1. TiCoSi [P31m, trigonal], Rh_Ti defect, 1/9 substitution: r²SCAN+SOC near-Fermi-level density of states (DOS, window half-width ≈ 0.4 eV) 0.636 states/eV per atom
2. Sc3ZnGa2 [P4/mmm, tetragonal]: PBEsol near-Fermi-level density of states (DOS, window half-width ≈ 0.4 eV) 0.575 states/eV per atom